Calculated properties

Formula	System	Functional	Remark	Result
monoclinic HfO₂	pair made of a Lu-for-Hf substitution and a Sn-for-Hf substitution (Lu_Hf–Sn_Hf), charge 0, spin 1/2, about C1 symmetry, nucleus: O with 3 Hf at 2.15 to 2.21 Å and 1 O at 2.24 Å, with the most spin	hybrid DFT (HSE06)	-	p-projected spin magnetization within the atom's PAW sphere 0.487 electrons
a-InGaZnO (In:Ga:Zn = 1:2:1)	O atom (bonded to 2 Ga and 1 Zn; to 2 Ga and 2 Zn without the defect; 2.91 Å from the defect) at an O vacancy with one H 3.3 Å away (charge -1; as H on metal; the missing O was bonded to 2 Ga and 1 Zn; the metals nearest to the vacant site are In at 1.5 Å, Ga at 1.8 Å, Zn at 2.1 Å, In at 3.2 Å and Ga at 3.3 Å)	DFT (r2SCAN)	not checked against measurements; a learned potential made the glass; metals trap two of the electrons, and in HSE06 such forms are almost never as stable as charge +1; without the cell's charged background, about 0.2 eV higher per unit of positive charge; with the core hole its sign may differ	initial-state ΔBE(O 1s) vs. the O mean in the defect-free film -0.30 eV; initial-state oxygen 1s core-electron binding energy minus that of the same atom without the defect -0.63 eV
bare germanium (001) wafer surface, 2×1 reconstructed	reaction P (second layer) + Ge (top layer) → P (top layer) + Ge (second layer) (direct exchange between the top two layers; the two bonded atoms swap places directly, with no adatom or vacancy to help), lateral cell area of 2.56 nm²	r2SCAN+rVV10	not checked against measurements; its electronic state is in doubt; the reference surface relaxed to a lower form	activation energy E_a 1.54 eV
bimolecular oxidative-addition reaction between Ir(CH₂CHCH₂)(CO)₃(g) and SiH₂Cl₂(g) producing IrH(CH₂CHCH₂)(SiHCl₂)(CO)₃(g)	-	PBE0-D3(BJ) on a saddle from the learned potential OrbMol-v2	not checked against measurements; DFT didn't confirm this saddle	singlet TS electronic energy with respect to the isolated reactants 29.3 kJ mol⁻¹